Calculated properties

With HSE06, we obtain for Mg on Al's site next to interstitial Cu in α-Al2O3 (R-3c) (charge +1, spin 1/2, about C1 symmetry, nucleus: Cu with 6 O at 1.94 to 2.09 Å, 1 Mg at 2.20 Å and 1 Al at 2.26 Å, part of the defect and with the most spin) (remark: transition-metal guests' couplings missed their lab check; much of the isotropic part may be the PAW potential's error; the orbital term is left out, and may be large) an isotropic ⁶³Cu HFCC of -288 MHz.